Computed values

K2O6RuTa [Fm-3m] by TPSS (remark: doubtful: the cells may be in different spin or electronic states, so their differences needn't come from the stated change) => mean density of states in a window of roughly ±0.2 eV centred on EF 0.334 states/eV per atom
GeMoSi3W [Amm2] by DFT (LDA) => mean density of states in a window of roughly ±0.2 eV centred on EF 0.103 states/eV per atom
AuLaYZn [F-43m] by SOGGA => mean density of states in a window of roughly ±0.2 eV centred on EF 0.863 states/eV per atom, mean magnitude of the group velocity on the Fermi surface 3.984 10⁵ m/s, VRH shear modulus G 24.59 GPa, Hill Young's modulus EH 66.23 GPa, second-order elastic constant C11 95.86 GPa, second-order elastic constant C12 59.97 GPa
CuMoNbTi [F-43m], biaxially strained by +1% in the (001) plane, cell otherwise fixed by WC => mean density of states in a window of roughly ±0.2 eV centred on EF 1.015 states/eV per atom, mean magnitude of the group velocity on the Fermi surface 3.315 10⁵ m/s
Ga2Ir2La [I4/mmm] by AM05+U => mean density of states in a window of roughly ±0.2 eV centred on EF 0.460 states/eV per atom
MoNbPd4 [Pmmm] by r2SCAN+SOC => mean density of states in a window of roughly ±0.2 eV centred on EF 0.603 states/eV per atom
CHfNV [I-4m2] by r2SCAN+SOC => mean density of states in a window of roughly ±0.2 eV centred on EF 0.422 states/eV per atom
C2Nb2Ti [Immm] by DFT-r2SCAN => mean density of states in a window of roughly ±0.2 eV centred on EF 0.447 states/eV per atom
BaN2 [I4/mmm] by r2SCAN+rVV10 => mean density of states in a window of roughly ±0.2 eV centred on EF 0.563 states/eV per atom, mean magnitude of the group velocity on the Fermi surface 5.399 10⁵ m/s
Ni2CuIn [I4/mmm] by r2SCAN+rVV10 => mean density of states in a window of roughly ±0.2 eV centred on EF 0.349 states/eV per atom, mean magnitude of the group velocity on the Fermi surface 6.852 10⁵ m/s
AuBaSn [P6_3/mmc], +0.75% (11-20) biaxial strain by HSEsol => mean density of states in a window of roughly ±0.2 eV centred on EF 0.806 states/eV per atom, energy relative to the unstrained structure 0.221 meV/atom, mean in-plane stress (negative in compression) 0.252 GPa
GeHgIn2Sr [I4mm], -1.6% (110) biaxial strain by DFT (LDA) => mean density of states in a window of roughly ±0.2 eV centred on EF 0.304 states/eV per atom
Al3Ni2Ti [P4/mmm] by DFT-HSE06 => mean density of states in a window of roughly ±0.2 eV centred on EF 0.300 states/eV per atom
C15 Co2Yb, +3% (001) biaxial strain by DFT-HSE06 => mean density of states in a window of roughly ±0.2 eV centred on EF 0.385 states/eV per atom, DOS spin polarization near EF -17.78 %, maximum site-projected spin moment 1.976 Bohr magnetons
CaGaIrSi [R3m] by DFT (LDA) => mean density of states in a window of roughly ±0.2 eV centred on EF 0.507 states/eV per atom, mean magnitude of the group velocity on the Fermi surface 5.954 10⁵ m/s
C3Ta2Ti2 [C2/m], lattice parameters set to Cr2Ta2C3 values by DFT-PBEsol => mean density of states in a window of roughly ±0.2 eV centred on EF 0.194 states/eV per atom
SbTe [I4/mmm] by r2SCAN-L => mean density of states in a window of roughly ±0.2 eV centred on EF 0.370 states/eV per atom, mean magnitude of the group velocity on the Fermi surface 11.59 10⁵ m/s
GaZr3 [Pm-3m] by SCAN+rVV10 => mean density of states in a window of roughly ±0.2 eV centred on EF 0.698 states/eV per atom, mean magnitude of the group velocity on the Fermi surface 3.710 10⁵ m/s
Sn3Te2Se [R32] by DFT-HSE06 => mean density of states in a window of roughly ±0.2 eV centred on EF 0.287 states/eV per atom
AuCa4Cu [I422] by vdW-DF3-opt2 => mean density of states in a window of roughly ±0.2 eV centred on EF 0.737 states/eV per atom
Al3VZr2 [R-3m], +1.2% axial strain in the [0001] direction by DFT (LDA) => mean density of states in a window of roughly ±0.2 eV centred on EF 1.056 states/eV per atom, maximum site-projected spin moment 0.001 Bohr magnetons, DOS spin polarization near EF -4.49 %
GePdTe4 [P2/m] by vdW-DF-cx => mean density of states in a window of roughly ±0.2 eV centred on EF 0.590 states/eV per atom
SrIrCoSi2 [I-4m2] by optB88-vdW => mean density of states in a window of roughly ±0.2 eV centred on EF 0.383 states/eV per atom
Co2GdGe2 [I4/mmm] by SOGGA (remark: not the ground state) => mean density of states in a window of roughly ±0.2 eV centred on EF 0.680 states/eV per atom, DOS spin polarization near EF 9.01 %, maximum site-projected spin moment 6.802 Bohr magnetons
AgCuSnY2 [Amm2], under 6 GPa pressure by DFT-r2SCAN => mean density of states in a window of roughly ±0.2 eV centred on EF 0.659 states/eV per atom
ZnSbAs2 [Cm] by SG4 => mean density of states in a window of roughly ±0.2 eV centred on EF 0.387 states/eV per atom
TeZr [P-6m2], -0.75% axial strain in the [11-20] direction by LAK => mean density of states in a window of roughly ±0.2 eV centred on EF 0.143 states/eV per atom, energy relative to the unstrained structure 0.416 meV/atom, axial stress under uniaxial loading (tensile positive) -0.690 GPa
Al3Fe2Ru [P4/mmm] by DFT-HSE06 (remark: doubtful: it relaxed to a cell whose proportions differ from the given one's by over 8%) => mean density of states in a window of roughly ±0.2 eV centred on EF 0.314 states/eV per atom, DOS spin polarization near EF -22.85 %, maximum site-projected spin moment 2.751 Bohr magnetons
CHf3N2 [Immm] by r2SCAN+SOC => mean density of states in a window of roughly ±0.2 eV centred on EF 0.248 states/eV per atom
ScZn2Zr [Amm2] by DFT-r2SCAN => mean density of states in a window of roughly ±0.2 eV centred on EF 0.851 states/eV per atom, mean magnitude of the group velocity on the Fermi surface 2.720 10⁵ m/s, direction-averaged Drude plasma frequency 3.245 eV, direction-averaged resistivity scaling figure of merit (ρ0λ) 15.80 10⁻¹⁶ Ω m²
CoFe3Mn2 [P4/mmm] by PBEsol+SOC (remark: doubtful: the average over energy may be far from the value at the Fermi level itself, and can even change the other way) => mean density of states in a window of roughly ±0.2 eV centred on EF 1.231 states/eV per atom
gamma-AlTi, -3% axial strain in the [001] direction by r2SCAN+rVV10 => mean density of states in a window of roughly ±0.2 eV centred on EF 0.814 states/eV per atom, mean magnitude of the group velocity on the Fermi surface 4.029 10⁵ m/s, energy relative to the unstrained structure 5.729 meV/atom, axial stress under uniaxial loading (tensile positive) -3.426 GPa